Simulation summary

According to HSE06-D3(BJ) on r²SCAN+rVV10 geometries, a free-standing graphene sheet with one Cl atom on it and a V_6 pore (one missing hexagon) whose 6 edge atoms are replaced by N (remark: r2SCAN+rVV10 missed the one such barrier measured; partly strain, at r2SCAN+rVV10's lattice constant) has a barrier to pass through the sheet from where it lands of 0.59 eV, an energy relative to the free atom (at the transition state for passing through) of 0.15 eV and an energy relative to ½ Cl2 (at the transition state for passing through) of 1.46 eV.

According to rev-vdW-DF2 on r²SCAN+rVV10 geometries, one Sb atom on a free-standing pristine MoS2 monolayer with the trigonal prismatic 1H structure (remark: not checked against measurements) has a barrier to pass through the sheet from where it lands of 6.07 eV.

At the rev-vdW-DF2 on r²SCAN+rVV10 geometries level, single Li atom on suspended single-layer GaS with one V_S in the top face (remark: not checked against measurements) shows a barrier to pass through the sheet from where it lands (from above) of 1.38 eV and a barrier to pass through the sheet from where it lands (from below) of 1.58 eV.

At the rev-vdW-DF2 on r²SCAN+rVV10 geometries level, one Pt atom on free-standing pristine monolayer 1H-MoS2 (remark: not checked against measurements) shows a barrier to pass through the sheet from where it lands of 4.68 eV.

At the RPBE on r²SCAN+rVV10 geometries level, one Pt atom on free-standing graphene with a single C vacancy under 2% biaxial tensile strain (remark: not checked against measurements; leaving the opening costs more) shows a barrier to pass through the sheet from where it lands of 2.71 eV.

At the r²SCAN+rVV10 level, single-atom Zr on a suspended graphene sheet with a 4O-substituted divacancy rim (remark: not checked against measurements; leaving the opening costs more) shows a barrier to pass through the sheet from where it lands of 1.56 eV.

According to HSE06+rVV10 on r²SCAN+rVV10 geometries, Rh single atom + V_S(top) + V_S(bottom), nearest pair, in free-standing 1T-PtS2 monolayer (remark: not checked against measurements; the empty opening is metastable) has a barrier to pass through the sheet from where it lands of 2.09 eV.

According to HSE06+rVV10 on r²SCAN+rVV10 geometries, one Pd atom on free-standing pristine monolayer h-BN, at 2% biaxial tension (remark: not checked against measurements) has a barrier to pass through the sheet from where it lands of 7.30 eV.

According to rev-vdW-DF2 on r²SCAN+rVV10 geometries, one Ni atom on a freestanding ML h-BN membrane with a double-vacancy (DV) defect (remark: not checked against measurements; leaving the opening costs more) has a barrier to pass through the sheet from where it lands of 0.27 eV.

According to HSE06+rVV10 on r²SCAN+rVV10 geometries, one Au atom on free-standing pristine monolayer 1T-SnS2 (remark: not checked against measurements) has a barrier to pass through the sheet from where it lands of 2.36 eV.

At the r²SCAN+rVV10 level, one Sc atom adsorbed on free-standing monolayer h-BN with a six-atom (one-ring) hole whose 6 rim atoms are each capped by one H (remark: not checked against measurements) shows a barrier to pass through the sheet from where it lands of 0.55 eV.

At the rev-vdW-DF2 on r²SCAN+rVV10 geometries level, a single boron atom on an unsupported h-BN monolayer missing one nitrogen atom (the relaxed defect's two sides differ, and one is called the upper) (remark: r2SCAN+rVV10 missed the one such barrier measured; only between two bound sites, not for getting free; leaving the opening costs more; changing places with one of the sheet's atoms may be far easier; partly strain, at r2SCAN+rVV10's lattice constant) shows a barrier to pass through the sheet from where it lands (from above) of 0.30 eV and a barrier to pass through the sheet from where it lands (from below) of 0.30 eV.

At the RPBE on rev-vdW-DF2 geometries level, one Na atom on free-standing monolayer 1H-TaS2 with O in place of one S of the upper face (remark: not checked against measurements) shows a barrier to pass through the sheet from where it lands (from above) of 4.67 eV and a barrier to pass through the sheet from where it lands (from below) of 4.56 eV.

According to rev-vdW-DF2 on r²SCAN+rVV10 geometries, single Ta atom on suspended single-layer GaS with one V_S in the top face (remark: not checked against measurements; the top is a crossing of two electronic states; a trap on the path costs more to leave; from below, a trap on the path costs more to leave; assumes that the spin changes freely) has a barrier to pass through the sheet from where it lands (from above) of 2.46 eV.

According to HSE06+rVV10 on r²SCAN+rVV10 geometries, single-atom K on a suspended graphene sheet with a 4O-substituted divacancy rim (remark: not checked against measurements) has a barrier to pass through the sheet from where it lands of 3.52 eV.

At the HSE06+rVV10 on r²SCAN+rVV10 geometries level, one Rh atom adsorbed on free-standing monolayer h-BN with a six-atom (one-ring) hole whose 6 rim atoms are each capped by one H (remark: not checked against measurements; a trap on the path costs more to leave; leaving the opening costs more) shows a barrier to pass through the sheet from where it lands of 0.28 eV.

At the rev-vdW-DF2 level, one Fe atom on free-standing monolayer 1H-TaS2 with two S vacancies, one in each face and as close as they can be (remark: not checked against measurements; assumes that the spin changes freely) shows a barrier to pass through the sheet from where it lands of 1.76 eV.

According to rev-vdW-DF2 on r²SCAN+rVV10 geometries, one strontium atom on a suspended hexagonal BN single layer with a four-atom nanopore centred on a missing N site, its three neighbours also missing (remark: not checked against measurements; leaving the opening costs more) has a barrier to pass through the sheet from where it lands of 0.00 eV and a barrier to pass through the sheet from its deepest site of 0.06 eV.

According to RPBE on r²SCAN+rVV10 geometries, Ag single atom + V_S(top) + V_S(bottom), nearest pair, in free-standing 1T-HfS2 monolayer (remark: not checked against measurements) has a barrier to pass through the sheet from where it lands of 1.84 eV.

At the HSE06+rVV10 on r²SCAN+rVV10 geometries level, Cr adatom on a free-standing 1T-SnS2 monolayer containing a single top-layer S vacancy (remark: not checked against measurements; a trap on the path costs more to leave; from below, a trap on the path costs more to leave) shows a barrier to pass through the sheet from where it lands (from above) of 1.25 eV and a barrier to pass through the sheet from where it lands (from below) of 1.68 eV.

At the r²SCAN+rVV10 level, one Ni atom on free-standing pristine monolayer GaSe (remark: not checked against measurements; a trap on the path costs more to leave) shows a barrier to pass through the sheet from where it lands of 0.66 eV.

At the RPBE on r²SCAN+rVV10 geometries level, Cs single atom on freestanding graphene with a V_6 hole (one C6 ring removed) edged by 6 substitutional N atoms (remark: not checked against measurements; leaving the opening costs more) shows a barrier to pass through the sheet from where it lands of 0.77 eV.

At the r²SCAN+rVV10 level, single Mg atom on freestanding pristine monolayer HfS2 in the 1T phase (remark: not checked against measurements; may not be converged) shows a barrier to pass through the sheet from where it lands of 4.07 eV.

At the HSE06+rVV10 on r²SCAN+rVV10 geometries level, single Pt atom on freestanding pristine monolayer TiS2 in the 1T phase (remark: not checked against measurements) shows a barrier to pass through the sheet from where it lands of 1.94 eV.

At the rev-vdW-DF2 on r²SCAN+rVV10 geometries level, Ru adatom on a free-standing 1T-PtSe2 monolayer containing a single top-layer Se vacancy (remark: not checked against measurements; the top is a crossing of two electronic states; this method shows no barrier at that structure) shows a barrier to pass through the sheet from where it lands (from below) of -0.16 eV.

According to RPBE on r²SCAN+rVV10 geometries, one Cd atom on free-standing monolayer h-BN with a single N vacancy (remark: not checked against measurements) has a barrier to pass through the sheet from where it lands (from above) of 5.27 eV and a barrier to pass through the sheet from where it lands (from below) of 5.26 eV.

At the RPBE on r²SCAN+rVV10 geometries level, Cr/h-BN free-standing monolayer with a pentagon-heptagon grain boundary, tilt angle 21.8°, homoelemental B-B bonds (one Cr atom) (remark: not checked against measurements; assumes that the spin changes freely) shows a barrier to pass through the sheet from where it lands (from above) of 2.46 eV and a barrier to pass through the sheet from where it lands (from below) of 2.16 eV.

At the RPBE on r²SCAN+rVV10 geometries level, Zr/h-BN free-standing monolayer with a pentagon-heptagon grain boundary, tilt angle 21.8°, homoelemental B-B bonds (one Zr atom) (remark: not checked against measurements; assumes that the spin changes freely) shows a barrier to pass through the sheet from where it lands (from above) of 2.60 eV and a barrier to pass through the sheet from where it lands (from below) of 2.92 eV.

According to RPBE on r²SCAN+rVV10 geometries, one Pb atom on free-standing pristine monolayer 1T-PtSe2 (remark: not checked against measurements) has a barrier to pass through the sheet from where it lands of 2.15 eV and a barrier to pass through the sheet from its deepest site of 2.25 eV.

According to HSE06+rVV10 on r²SCAN+rVV10 geometries, one Rh adatom on free-standing graphene with a H-saturated four-atom hole (one C and its three neighbours removed), one H per each of 6 edge atoms (remark: not checked against measurements; leaving the opening costs more) has a barrier to pass through the sheet from where it lands of 0.40 eV.

According to r²SCAN+rVV10, one Ti atom on substrate-free monolayer 1H-WSe2 with one vacant W site (remark: not checked against measurements; the atom falls into the opening, which then holds it; leaving the opening costs more) has a barrier to pass through the sheet from where it lands (from above) of 0.00 eV and a barrier to pass through the sheet from where it lands (from below) of 0.00 eV.

At the rev-vdW-DF2 on r²SCAN+rVV10 geometries level, one Au atom on free-standing monolayer 1H-MoS2 with one S vacancy in the upper face, at 2% biaxial tension (remark: not checked against measurements) shows a barrier to pass through the sheet from where it lands (from above) of 5.28 eV and a barrier to pass through the sheet from where it lands (from below) of 3.21 eV.